Compound & Space group & Case & Method & Result \\
\hline
Sc$_{2}$Se & Pnma & (100) facet, 10.8 Å film & PET-OMat-S (machine-learned potential) & surface energy 0.8 J/m2 \\
ScTe$_{3}$ & Cmcm & - & r²SCAN+D3(BJ) & density of states within about 0.2 eV of the Fermi level 0.219 states/eV per atom \\